{"compound": "trigonal K₂PtC₂", "space_group": "P3̄m1, #164", "method": "PBE", "incompressibility [GPa]": 39}